Simulation summary

According to r²SCAN+rVV10, SrZrO3 (perovskite, 8 f.u.) with 1 La-for-Sr and 1 Li-for-Sr substitutions (configuration: lowest-energy found, stress: none, space group: Pm) (remark: not checked against measurements) has a mean bond distance around Sr of 2.643 Å, a minimum bond length around Sr of 2.462 Å, an effective coordination number (ECN) of strontium of 7.6, a maximum deviation of strontium from its ideal crystallographic position of 0.28 Å, a mean bond distance around La of 2.556 Å and a minimum bond length around La of 2.420 Å.